Crystal; Case; Functional; Remark; Core-level Hf 4f7/2 binding energy (from the vacuum level of the adsorbate-free surface, calibrated to one measured line) [eV]
bare monoclinic HfO2(-111); "surface Hf atom (bonded to 6 O, and to N of the adsorbate; 0.9 Å below the adsorbate-free surface's top heavy atom; one of 3 alike) beside the adsorbed product of the step Sn(NMe2)4 → Sn(NMe2)3* + NMe2*, coverage 0.76 per nm²"; r2SCAN ΔSCF on r2SCAN+rVV10 geometries; "its lab check passed, but had no case like this; its calibration, in a metal, may not carry over; the product may have lower forms; less sure for a transition metal in a compound"; 21.60